formula; symmetry; lab value; theory; remark; result
TaUB4; P6/mmm; -; DFT-r2SCAN; the magnetic order is undecided; "maximum atomic magnetic moment μ_max 0.95 μB; μ_0M_s 0.00 T; absolute spin polarisation at the Fermi level 0.0 %; FM stabilisation energy against the most favourable competing order -2 meV per magnetic atom"
CaLi7Ge2; R-3m; -; DFT-r2SCAN; -; "maximum atomic magnetic moment μ_max 0.14 μB; μ_0M_s 0.08 T; absolute spin polarisation at the Fermi level 33 %; FM stabilisation energy against the most favourable competing order 38 meV per magnetic atom"
Mn2ThSe4; I422; -; DFT-r2SCAN; -; "maximum atomic magnetic moment μ_max 4.11 μB; μ_0M_s 0.00 T; FM stabilisation energy against the most favourable competing order -175 meV per magnetic atom"
Be3Rh6LiSi; P-6m2; -; DFT-r2SCAN; the magnetic order is undecided; "maximum atomic magnetic moment μ_max 0.16 μB; μ_0M_s 0.00 T; absolute spin polarisation at the Fermi level 0.0 %; FM stabilisation energy against the most favourable competing order -0.4 meV per magnetic atom"
Fe2ReW2; R-3m; -; DFT-r2SCAN; -; "maximum atomic magnetic moment μ_max 2.72 μB; μ_0M_s 0.84 T; absolute spin polarisation at the Fermi level 15 %; FM stabilisation energy against the most favourable competing order 43 meV per magnetic atom"
pyrite-type nickel disulfide; -; ordered moment 1.17 μB (for Ni); DFT-r2SCAN; -; "maximum atomic magnetic moment μ_max 1.31 μB; μ_0M_s 0.00 T; FM stabilisation energy against the most favourable competing order -90 meV per magnetic atom"
YLa4Li; P63/mmc; -; DFT-r2SCAN; -; "maximum atomic magnetic moment μ_max 0.48 μB; μ_0M_s 0.00 T; absolute spin polarisation at the Fermi level 0.0 %; FM stabilisation energy against the most favourable competing order -121.2 meV per magnetic atom"
Cu4YLu5; P4mm; -; DFT-r2SCAN; the magnetic order is undecided; "maximum atomic magnetic moment μ_max 0.20 μB; μ_0M_s 0.00 T; absolute spin polarisation at the Fermi level 0.0 %; FM stabilisation energy against the most favourable competing order -1 meV per magnetic atom"
MnSbSe2Cl; C2/m; -; r2SCAN+rVV10; -; "maximum atomic magnetic moment μ_max 4.41 μB; μ_0M_s 0.00 T; FM stabilisation energy against the most favourable competing order -24 meV per magnetic atom"
Rb2LiCrF6; Fm-3m; -; r2SCAN+U; the magnetic order is undecided; "maximum atomic magnetic moment μ_max 2.42 μB; μ_0M_s 0.26 T; FM stabilisation energy against the most favourable competing order 0.0 meV per magnetic atom"
MnLi2Br4; I-4; -; r2SCAN+U; the magnetic order is undecided; "maximum atomic magnetic moment μ_max 4.45 μB; μ_0M_s 0.29 T; FM stabilisation energy against the most favourable competing order 0.0 meV per magnetic atom"
Ti2CoS4; Fd-3m; -; DFT-PBEsol; the magnetic order is undecided; "maximum atomic magnetic moment μ_max 1.11 μB; μ_0M_s 0.11 T; absolute spin polarisation at the Fermi level 73 %; FM stabilisation energy against the most favourable competing order 4 meV per magnetic atom"